First-principles data

## Zr₄ZnGa (space group P4/mcc), (101) surface, 8.2 Å thick film
MS-PBEl results
average DOS within approximately ±0.2 eV of the Fermi level: 1.155 states/eV per atom

## Mg₄AuZn₃ (space group R3̄m), (101̄0) surface, 6.6 Å thick film
LDA results
average DOS within approximately ±0.2 eV of the Fermi level: 0.396 states/eV per atom

## Pt₆Cu₅Al (space group Cmmm), (010) surface, 5.9 Å thick film
PBEsol results
average DOS within approximately ±0.2 eV of the Fermi level: 0.712 states/eV per atom

## Ca₂In₂Bi₃ (space group C2/m), (100) surface, 8.1 Å thick film
HSE03 results
average DOS within approximately ±0.2 eV of the Fermi level: 0.632 states/eV per atom

## LaPtGe₃ (space group P2/m)
OFR2 results
remark: doubtful
average DOS within approximately ±0.2 eV of the Fermi level: 0.339 states/eV per atom

## Hf₂Ni₄ZnGa, slab cut parallel to the (101̄0) plane, roughly 10 Å in thickness, outermost Ni sites occupied by Pd
r2SCAN results
average DOS within approximately ±0.2 eV of the Fermi level: 0.496 states/eV per atom

## Sn₂Te₃ (space group R3̄m), freestanding sheet, 1L
PBEsol results
remark: doubtful
average DOS within approximately ±0.2 eV of the Fermi level: 0.534 states/eV per atom

## SrCa₂Cu₉ (space group C2/m), (100) surface, 4.2 Å thick film
optB88-vdW results
remark: doubtful: the k-mesh, or the interpolation on it, may be too coarse
average DOS within approximately ±0.2 eV of the Fermi level: 0.340 states/eV per atom

## La₅Ga₂ (space group C2/c), (001) surface, 8.7 Å thick film
HSE06 results
average DOS within approximately ±0.2 eV of the Fermi level: 0.909 states/eV per atom

## Co₃NiSiGe (space group Pmn2₁), (100) surface, 5.5 Å thick film
SOGGA results
average DOS within approximately ±0.2 eV of the Fermi level: 1.094 states/eV per atom
spin polarization ratio near the Fermi energy: -47.31 %
maximum atom-resolved spin moment: 1.165 Bohr magnetons

## ScAgGa (space group Immm), (100) surface, 6.7 Å film
r2SCAN results
average DOS within approximately ±0.2 eV of the Fermi level: 0.922 states/eV per atom

## SrRuGa (space group P4/nmm)
r2SCAN results
average DOS within approximately ±0.2 eV of the Fermi level: 0.601 states/eV per atom